Formula	Case	Method	Remark	Bond length of the newly formed F–Mo bond in the product state [Å]	Bond length of the newly formed C–O bond in the product state [Å]
clean α-MoO₃(010)	ligand transfer O* + CF4 → O-CF3* + F*, which hands F to a top Mo atom (originally bonded to 6 O), simulation cell with a 1.29 nm² cross-section parallel to the surface	r²SCAN+rVV10	the slab may be too thin	1.88	1.36